Simulation summary

Calculations on YPtZnAl2 (I4mm) with r²SCAN yield a ⟨V_Bader⟩(Y) of 16.1 Å³, a ⟨V_Bader⟩(Pt) of 33.9 Å³, a ⟨V_Bader⟩(Zn) of 23.1 Å³ and a ⟨V_Bader⟩(Al) of 9.6 Å³.
With r²SCAN, we obtain for Au3Mg5Ca2 (Cmc2_1) a DOS at EF with SOC of 0.45 per eV per atom.
Calculations on MgCo2Sn2 (Pmmn) with r²SCAN yield a shortest Co–Sn bond length of 2.56 angstrom and a shortest Mg–Co bond length of 2.64 angstrom.
With r²SCAN, we obtain for the 99Ru Mössbauer spectrum of CaBiRuO6 (P-31c) a δ(Ru) relative to metallic Ru of 0.13 mm/s, a signed quadrupole coupling constant (QCC) of Ru of 0.06 mm/s, an EFG tensor eigenvalue Vzz for Ru of 0.79 ×10²¹ V/m² and an EFG asymmetry parameter η at the Ru site of 0.27.